Calculated properties

first transition state in the aqueous oxidation of the Si-H bond of SiH(SiH3)2-H (a cluster model of silicon) by HO2⁻, 4 further explicit waters, etchant at 1 mol/L, multistep oxidation; at this point: Si-O forms by B3LYP-D4/C-PCM => Si-H bond distance (bond to the leaving group) 1.486 Å, magnitude of the imaginary wavenumber 73 cm^-1, length of the partially formed Si-O bond 2.261 Å, angle between the incoming and leaving groups at the reaction center 81 deg
second intermediate in the aqueous cleavage of the Si-H bond of Si-H at a corner of a ten-atom cage cut from silicon and capped with H, as on a (111) face (a cluster model of silicon) by NH2O⁻, 3 further explicit waters, etchant at 1 mol/L, associative path; at this point: with the bond broken and a new group on the center by B3LYP-D4/C-PCM => Si-H bond distance (bond to the leaving group) 4.362 Å, internuclear separation R(Si–O) of the new bond 1.697 Å, angle subtended at the central atom by the added group and the leaving group 48 deg
first transition state in the aqueous cleavage of the Si-H bond of Si(OH)3-H by NH2O⁻, 3 further explicit waters, etchant at 1 mol/L, associative path; at this point: Si-O forms by B3LYP-D4/C-PCM => Si-H bond distance (bond to the leaving group) 1.470 Å, magnitude of the imaginary wavenumber 118 cm^-1, length of the partially formed Si-O bond 2.407 Å, angle between the incoming and leaving groups at the reaction center 78 deg
the second intermediate in the aqueous cleavage of the Si-H bond of SiF3-H by NH2O⁻, 3 further explicit waters, etchant at 1 mol/L, associative path; at this point: adduct by B3LYP-D4/C-PCM => Si-H bond distance (bond to the leaving group) 1.503 Å
the first transition state in the aqueous oxidation of the Si-H bond of Si(OH)-H on an edge of a ten-atom cage cut from silicon and capped with H, as on a (100) face (a cluster model of silicon) by H2O2 with HCl, 3 further explicit waters, etchant at 1 mol/L, its parts already together, multistep oxidation; at this point: Si-O forms and H transfer by B3LYP-D4/C-PCM => Si-H bond distance (bond to the leaving group) 1.468 Å, magnitude of the imaginary wavenumber 504 cm^-1, length of the partially formed Si-O bond 2.504 Å, angle between the incoming and leaving groups at the reaction center 73 deg
gas-phase reaction between SiH(CH3)3 and SiF2 yielding the insertion product CH3Si(CH3)2SiHF2 by ωB97X-D3(BJ) => d(Si–H) of the broken bond in the product 3.29 Å, Mayer bond index for the cleaved Si-H bond in the product 0.00, Si-Si distance (new bond in the product) 2.33 Å, Si-Si Mayer bond order (new bond in the product) 0.91, length of the new silicon–hydrogen bond in the reaction product 1.49 Å, MBO of the newly formed Si–H bond in the product 0.93